First-principles data

crystal; symmetry; system; theory; remark; result
Ru₅₄Mo₃₆N₁₀ in the amorphous state; -; melt-quenched; LDA on PBEsol geometries; a learned potential made the glass; electronic density of states at the Fermi energy 0.81 states/(eV atom)
reaction Co(tmeda)Cl2* → Co(CH3N(CH2)CH2CH2N(CH3)CH3)Cl2* + H* on Co/Si-terminated CoSi(100) precovered with 3.8 I per nm²; -; 1.56 nm² cell, tmeda: tetramethylethylenediamine; rev-vdW-DF2; the search may have missed a lower arrangement of the layer; "length of the breaking C-H bond in the transition state 1.60 Å; imaginary frequency of the transition state (magnitude, rigid slab) 737 1/cm; net Bader charge of the adsorbate at the transition state -0.35 e; ZPE correction to the forward barrier -0.13 eV"
a-GaZnO (Ga:Zn = 1:5); -; "O atom (bonded to 5 Zn; 2.47 Å from the defect) at an O vacancy (charge 0; the missing O was bonded to 4 Zn; nearest metals Zn at 1.6 Å, Zn at 1.7 Å, Zn at 1.9 Å, Zn at 2.4 Å and Zn at 3.1 Å)"; HSE06 on r2SCAN geometries; "such values missed their lab check; a learned potential made the glass"; nuclear quadrupole coupling constant C_Q of ¹⁷O 2.20 MHz
pristine (100) face of ZrN; -; ordered monolayer of the carboxylic acid C19H38O2 (R-COOH → RCOO* + ½ H2, R = octadecyl), 3.18 molecules per nm², 1 per cell; rev-vdW-DF2; not checked against measurements; "reaction energy per molecule relative to the uncoated surface and gas-phase molecules (negative = favorable) -4.26 eV; energy change per unit area on reaction of the gas with the uncoated surface (negative if energy is released) -13.6 eV/nm²; surface work function prior to functionalisation 2.73 eV"
bare Pt(111); -; "O atom (in CO; bonded to C) of reacted Mo(CO)6 (split into C5MoO5 (on Pt) and CO (on Pt)), coverage 0.94 per nm²"; r2SCAN ΔSCF on r2SCAN+rVV10 geometries; "not checked against measurements; other products may be lower"; "core-level shift (CLS) of O 1s, after addition of the surface's pre-adsorption work function, with respect to O bound to C in the free hexacarbonylmolybdenum(0) molecule -1.44 eV; initial-state part of the O 1s shift (relative to O bonded to C in gaseous hexacarbonylmolybdenum, after adding the adsorbate-free surface's work function) 0.62 eV; final-state (screening) part of the O 1s shift (relative to O bonded to C in gaseous hexacarbonylmolybdenum, after adding the adsorbate-free surface's work function) -2.06 eV"
cubic Cu; Fm3̄m; randomly distributed F_Cu substitutional defects, 5.8 per 100 lattice sites; r2SCAN on PBEsol geometries; many defects may have changed form on relaxing; N(E_F) 0.27 states/(eV atom)
2H-MoTe2 (P63/mmc) with P on 1% of the Te sites (2.6×10²⁰ cm⁻³); -; bulk layered crystal, periodic array of neutral dopants, at the undoped r2SCAN+rVV10 lattice, site symmetry 3m; r2SCAN+rVV10; not checked against measurements; "mean nearest-neighbour distance of phosphorus 2.394 Å; P off-centering distance 0.46 Å; mag. moment/dopant 0.98 μ_B; mean undoped-host bond length at the substitution site 2.722 Å"
tetragonal Nb₄N₃; I4/mmm; Cd dissolved, rich limits set by the pure elements or spontaneous vacancies, ignoring other compounds; PBEsol on r2SCAN geometries; not checked against measurements; "equilibrium E_a for interstitial diffusion from the ground-state site, Nb-rich 6.53 eV; equilibrium E_a for interstitial diffusion from the ground-state site, N-rich 8.56 eV"
a-InGaZnO (In:Ga:Zn = 5:1:6); -; O atom (bonded to 1 In and 2 Zn at 1.92 to 2.06 Å), defect-free, quenched sample 5; LAK on r2SCAN geometries; "such values missed their lab check; a learned potential made the glass"; nuclear quadrupole coupling constant C_Q of ¹⁷O 4.45 MHz
the reaction Ru(EtCp)2* → Ru(EtCp)* + (EtCp)* on Ru(10-15) precovered with 5.9 O per nm²; -; 1.69 nm² cell; harmonic transition-state theory on r2SCAN+rVV10//rev-vdW-DF2; "the same calculation in rev-vdW-DF2 missed its lab check on clean surfaces' barriers; the layer rearranges into a higher form than its reference, and a lower one may exist; the search may have missed a lower arrangement of the layer; may be too fast, as any rise to the separated fragments isn't counted"; log10 of the unblocked reaction probability per gas-surface encounter at 300 °C (no blocking by the layer) 0.0
H absorbed interstitially just under the (111) surface of Mo; -; the most weakly bound atom of an adsorbed layer of 9.7 H atoms/nm² (5 per cell), with the others left on the surface, most stable site 2.15 to 4.3 Å deep; rev-vdW-DF2; this method missed its lab check on pure metals; energy relative to the H adatom 0.95 eV
water attack on the SiN_x model cluster Si(NH₂)₃-NH₂ in the aqueous phase with rupture of the Si–N bond; -; 6 further explicit waters, in pure water, an alternative to the lowest path found, associative path; ωB97M-V/C-PCM//B3LYP-D4; "this method missed its lab check; ωB97M-V's Si-N barriers are far below those from measured etch rates"; effective activation Gibbs energy at 25 °C (maximum rise above the lowest preceding minimum, reactants included) 83.7 kJ/mol
hexagonal wurtzite GaN with 8.33% anion-site P doping; -; stress-free, Ga48P4N44 cell; r2SCAN+rVV10; -; "ρ 5.937 g/cm³; effective frequency of polar phonons polarised perpendicular to c 535 1/cm; effective polar optical phonon frequency parallel to the c axis 510 1/cm"
hydroxyl-covered anatase TiO₂(001) with a terminal OH density of 4.7 × 10¹⁴ cm⁻²; -; N atom (bonded to 3 H, and to Ti of the surface) of intact adsorbed NH3, coverage 0.78 per nm²; PBEsol ΔSCF on r2SCAN+rVV10 geometries; "not checked against measurements; the real surface's full reconstruction is left out; at best metastable, as a reacted form is lower"; N 1s binding energy shift relative to N bonded to 3 H in gas-phase NH₃ 0.24 eV
surface reaction BH₃_ads → BH₂_ads + H_ads on Ir(111) with 21.3 × 10¹⁴ cm⁻² of preadsorbed B; -; 1.03 nm² cell; optB88-vdW//rev-vdW-DF2; "the same calculation in rev-vdW-DF2 missed its lab check on clean surfaces' barriers; the surface itself rearranges; the layer rearranges into a higher form than its reference, and a lower one may exist; the search may have missed a lower arrangement of the layer"; "barrier height from the adsorbed reactant to the transition state 0.32 eV; E_a of the reverse step, with the products adsorbed apart as the reference 1.22 eV; energy of the activated complex relative to the reactant in the gas phase -1.79 eV"
bare (1̄11) surface of monoclinic HfO₂; -; reaction SiH3(NiPr2) → SiH3* + NiPr2* (dissociative adsorption), 1.31 nm² cell; rev-vdW-DF2//r2SCAN+rVV10; not checked against measurements; "ΔE_ads of the pre-reaction complex (negative when bound) -1.14 eV; reaction energy relative to the separated reactants -1.10 eV; reaction energy from the separated reactants to the product, at the best site found -1.33 eV"
Al3Sc; Pm-3m; L12 structure, under a constant hydrostatic pressure of 4 GPa, in tension along [100], other stresses relaxed, stress and strain counted from the hydrostatic state; r²SCAN; past the first instability in r2SCAN; "enthalpy per atom at 30% tensile strain relative to zero strain 487.6 meV per atom; enthalpy per atom at 32.5% tensile strain relative to zero strain 542.3 meV per atom; enthalpy per atom at 35% tensile strain relative to zero strain 596.1 meV per atom"
tetragonal GaAlSb₂; P4̄m2; hafnium substituting for gallium, an ordered alloy; r2SCAN+rVV10 with HSE06 band edges; this method missed its lab check; "maximum stable charge state 1 e; lowest stable charge state 0.00 e"
aqueous H₂O₂–F⁻ oxidation of the Si–Si bond of SiF₃–SiH₃ as a molecular model of silicon; -; 3 further explicit waters, etchant at 1 mol/L, its parts already together, multistep oxidation; PBE0-D3(BJ)/SMD//B3LYP-D4; this method missed its lab check; "effective activation Gibbs energy at 25 °C (maximum rise above the lowest preceding minimum, reactants included) 52.3 kJ/mol; lg(k/s⁻¹) per bond from Eyring theory at 25 °C and c(preassociated etchant) = 1 mol/L 3.6"
the gas-phase ligand exchange Rh(Me-amd)(CO)2 + AlCl3 → RhCl(CO)2 + Al(Me-amd)Cl2; -; Me-amd: N,N'-dimethylacetamidinate; PBE0-D3(BJ)//ωB97X-D3(BJ); not checked against measurements; relative enthalpy ΔH of the singlet TS in step 2 of 2 at 298 K (separated reactants as zero) -113.2 kJ/mol
reaction Hf(CH3O)(MeCp)2N* → Hf(CH3O)(MeCp)2* + N* on Hf/N-terminated HfN(100); -; -; RPBE//rev-vdW-DF2; -; barrier height from the adsorbed reactant to the transition state 2.95 eV
antipolar o-Hf₀.₅Zr₀.₅O₂ (Pbca) with 3.12% anion-site N doping compensated by V_O on 1.56% of O sites; -; clamped to the polar phase's (001) plane at -2% biaxial strain, in its own lowest orientation, one quasi-random Hf16Zr16O61N2 cell; r2SCAN+rVV10; -; "effective number of nearest neighbors of N 3.8; mean bond length around N 2.124 Å"
3C-SiC; F-43m; Fe on C's site, charge +2, 2 unpaired electrons, Fe relaxed off the site, like an interstitial beside a vacancy; HSE06 (partly with r2SCAN force constants) + T-matrix; "not checked against measurements; the defect's scattering is probably a little low; a charged defect's resonance can depend on the cell's size; leaves out scattering by the defect's spin or reorientation; from a small supercell, whose images affect the defect strongly"; lowest resonant phonon-scattering frequency, sharp or broad, from the scattering phase shifts 4.0 THz
amorphous In-Ga oxide (In:Ga = 2:1); -; "O atom (bonded to 2 In and 1 Ga; 3.45 Å from the defect) at interstitial H (charge +1; as a hydroxyl; nearest metals Ga at 2.3 Å, In at 2.4 Å, Ga at 2.6 Å, In at 3.0 Å and In at 3.4 Å)"; r²SCAN; "not checked against measurements; a learned potential made the glass; without the cell's charged background, about 0.2 eV higher per unit of positive charge; with the core hole its sign may differ"; "initial-state contribution to the O 1s binding energy shift from the average over O atoms in the defect-free film 0.02 eV; initial-state oxygen 1s core-electron binding energy minus that of the same atom without the defect 0.37 eV"
an O vacancy near the interface of Hf0.5Zr0.5O2/SiO2 on Si(001); -; 0.2 Å into the Si from interface 4, the lower (001) face of Si against SiO2, at a site bonded to 2 Si; HSE06; "one site in one model; one charge is only metastable; this method missed its lab check"; "trap energy E_T − E_V for the -1/-2 transition, referenced to the Si valence band 1.30 eV; distance of the (-1/-2) trap level below E_C of Si -0.17 eV; trap energy E_T − E_V for the -1/-2 transition, with respect to the a-Hf₀.₅Zr₀.₅O₂ valence band 4.59 eV; E_C − E_t (-1/-2, a-Hf₀.₅Zr₀.₅O₂) 0.72 eV; trap energy E_T − E_V for the -1/-2 transition, with respect to the a-SiO₂ valence band 5.07 eV; E_C − E_t (-1/-2, a-SiO₂) 2.40 eV"
HfZrO₄; Pc; scandium substituting for hafnium, net spin 1 μB at charge 0 and 0 μB at charge -1; HISS; "the same atoms are lower as another defect; the host itself traps this carrier about as well; this method missed its lab check"; "(0/-) defect level above the top of the valence band 1.27 eV; (0/-) defect level below the bottom of the conduction band 5.23 eV"
interstitial O near the a-HfO₂/a-InGaZnO₄ interface; -; 5.9 Å into the amorphous InGaZnO4 from interface 2, bonded to 1 In + 1 O + 1 Zn at charge 0, bonded to 1 Ga + 1 In + 1 Zn at charge -2; HSE06; "one site in one model; its depth differs with its charge"; "M_tot (spin) for charge state -1 1 μ_B; shortest bond length of the O atom, to Ga, charge state -1 1.994 Å; IAO charge of the O atom, charge state -1 -0.68 e; Hirshfeld spin on the main spin-bearing atom, O, q = -1 0.53 μ_B"
GaN(0001) with F:Ga(top) = 3:4; -; reaction Ga(OCH3)2* + F* + CH3OH(g) → Ga(OCH3)3* + HF(g) at a top Ga atom (originally bonded to 3 N and 3 F), 1.40 nm² cell; rev-vdW-DF2//r2SCAN+rVV10; "not checked against measurements; a state may be metastable; the polar slab has an unscreened field"; ΔE of ligand uptake -0.10 eV
tetragonal SrTiO₃; -; manganese substituting for titanium, net spin 3 μB at charge 0 and 4 μB at charge -1; r²SCAN; "depends on the cell's size; may include a distortion of the host itself; from an extrapolated curve; such barriers missed their lab check, and real ones can be far lower"; "classical barrier to electron trapping by the defect in charge state 0, from configuration-coordinate curves 0.18 eV; ΔE_b for e⁻ capture (Marcus), initial charge state 0 0.18 eV; Marcus barrier for hole capture in charge state -1 0.20 eV"
protolytic elimination of CH₄ from Si(CH₃)₄ + HBr to form SiBr(CH₃)₃ in the gas phase; -; -; CCSD(T)//ωB97X-D3(BJ); "the same calculation in ωB97M-V missed its lab check on activation energies; its basis overbinds saddles with such heavy atoms, so the barrier is probably too low"; enthalpy of activation at 298 K (singlet pathway, from separated reactants) 146.6 kJ/mol
amorphous phase of CaMgSi₂O₆; -; reaction Si-O + HF → Si-F + H-O of one molecule with one Si-O bond, at one 1.6 Å bond picked for a low transition state, with the attacked Si bonded to 4 O, and the leaving O to 1 Si and 2 Ca at angles of 94° and 134° to the bond; transition-state theory on r2SCAN+rVV10; "not checked against measurements; a learned potential made the glass; other bonds change too; the search is unsure in glasses with a metal; includes the molecule's move from another atom, where it may react more easily; rough, as the saddle's unstable mode wasn't resolved; the attacked bond doesn't fully break; no tunnelling or back reaction"; "lg k at 400 °C (rate constant k in s⁻¹, reactant molecule already beside the bond) 8.1; lg k at 900 °C (rate constant k in s⁻¹, reactant molecule already beside the bond) 10.1"
2H-MoS2; P63/mmc; F on S's site next to Ti on Mo's site, 2H polytype, at the measured lattice, charge -1; r²SCAN; -; "S Bader charge (one atom, 2.3 Å from the defect center) -0.73 e; q_Bader(Mo) averaged over 2 atoms 2.5 Å from the defect center 1.28 e; q_Bader(S) averaged over 2 atoms 2.6 Å from the defect center -0.74 e; q_Bader(S) averaged over 2 atoms 3.2 Å from the defect center -0.73 e; Mo Bader charge (one atom, 3.3 Å from the defect center) 1.23 e; Mo Bader charge (one atom, 3.4 Å from the defect center) 1.24 e"